Simulation summary

1. trigonal HfCrAs [P31m, trigonal], Mo-for-Cr substitution, 1 in 9: AM05 (remark: doubtful: it includes the strain energy of another functional's geometry) substitution energy -0.2 eV
2. trigonal GaBAs₂ [P3m1, trigonal], Zn-for-Ga substitution, 1 in 9: r2SCAN (remark: doubtful) substitution energy 0.1 eV
3. cubic Hf₂RuRh [Fm-3m, cubic], Pd-for-Rh substitution, 1 in 8: r2SCAN substitution energy 0.6 eV
4. orthorhombic MgPtSi [Pnma, orthorhombic], Sn-for-Si substitution, 1 in 16: PET-OMat-S (machine-learned potential) substitution energy 0.7 eV
5. monoclinic Cd₂ZnWO₆ [P2₁/c, monoclinic], In-for-Zn substitution, 1 in 4: WC (remark: doubtful: it includes the strain energy of another functional's geometry) substitution energy 0.8 eV
6. kesterite copper zinc germanium sulfide, In-for-Cu substitution (site 1 of 2), 1 in 8: HSE06 (remark: doubtful: it includes the strain energy of another functional's geometry) substitution energy 2.9 eV
7. Y5Ag [P4/mmm], Zr substituting for Y (site 1 of 3), 1 in 20: MS-PBEl (remark: doubtful: it includes the strain energy of another functional's geometry) substitution energy 0.3 eV
8. rhombohedral NaAgF₆ [R-3, rhombohedral], K-for-Na substitution, 1 in 4: LDA substitution energy -0.4 eV
9. eulytine (bismuth orthosilicate), Be-for-Si substitution, 1 in 6: r2SCAN substitution energy 6.0 eV
10. tetragonal CaHfIr [P4/nmm, tetragonal], Nb-for-Hf substitution, 1 in 8: HSE06 (remark: doubtful: it includes the strain energy of another functional's geometry) substitution energy 0.7 eV
11. hexagonal SrTa₄O₁₁ [P6₃22, hexagonal], Cd-for-Ta substitution (site 2 of 2), 1 in 8: r2SCAN substitution energy 12.0 eV
12. hexagonal HfCu₂Al [P6₃/mmc, hexagonal], Sn-for-Al substitution, 1 in 8: vdW-DF3-opt1 (remark: doubtful: it includes the strain energy of another functional's geometry) substitution energy 0.4 eV
13. Be2SnSiP4 [I-4], In substituting for Si, 1 in 5: r2SCAN+rVV10 (remark: doubtful: it includes the strain energy of another functional's geometry) substitution energy 1.1 eV
14. rhombohedral Sr₂Ir₃Rh [R-3m, rhombohedral], Na-for-Sr substitution, 1 in 8: r2SCAN (remark: doubtful: it includes the strain energy of another functional's geometry) substitution energy 1.2 eV
15. monoclinic Ta₃Mo₈ [C2/m, monoclinic], Nb-for-Ta substitution (site 2 of 2), 1 in 9: PBEsol substitution energy 0.2 eV
16. Mo3Cu4Al4 [Cm], Ag substituting for Cu (site 4 of 4), 1 in 12: PBEsol substitution energy 0.7 eV